Simulation summary

At the r²SCAN+rVV10 level, ZnRb<sub>2</sub>Se<sub>2</sub> [Ibam, #72] shows an electron DOS effective mass of 0.25 mₑ, an effective density of states in the conduction band at 300 K of 3.1e+18 per cm³, a spacing of the two lowest CBs of 1.30 eV, an effective hole mass of 2.6 mₑ, a density-of-states mass m<sub>d</sub>* for holes of 6.6 mₑ and an effective DOS N<sub>v</sub> (T = 300 K) of 4.3e+20 per cm³.
At the r²SCAN level, Co<sub>8</sub>NbY<sub>3</sub> [R3m, #160] shows a mass per unit volume of 7.83 g/cc.